First-principles data

PdF5 (C2/c), neutral fluorine interstitial, cell size N_atoms = 36 by r2SCAN meta-GGA -> density of states within about 0.4 eV of the Fermi energy 0.724 states/eV per atom
Ta3Nb2W5 (110) (P2/m), 9.5 Å slab by r2SCAN meta-GGA -> calculated band gap 0.00 eV